formula  space group  case  theory  wire-grid PER at 365 nm [dB]  wire-grid transmission for the passed polarisation at 365 nm [%]
Nb₁₇V₆Tc₈O₁₆  #99  -  Meep, on r²SCAN  34.8  66
half-Heusler TiPdSn  F-43m  -  Meep, on r²SCAN with the gap of HSE06  33.2  64
2H-molybdenum diselenide  -  -  Meep, on r²SCAN+rVV10 with the gap of HSE06  42.6  61
ScWB₃  #63  -  Meep, on r²SCAN  28.9  65
Ca₃LaSi₄  #25  -  Meep, on r²SCAN  32.9  64
3R-MoSeS  R3m  gap: G0W0, wavelength: 365, period: 100, width: 30, height: 150  Meep, on r²SCAN with the gap of G₀W₀@r²SCAN  45.8  61
MoReN  #186  gap: HSE06, wavelength: 365, period: 100, width: 30, height: 150  Meep, on PBEsol  49.7  58
Ga₂BiSb₂  #156  gap: HSE06, wavelength: 365, period: 100, width: 30, height: 150  Meep, on r²SCAN  40.4  64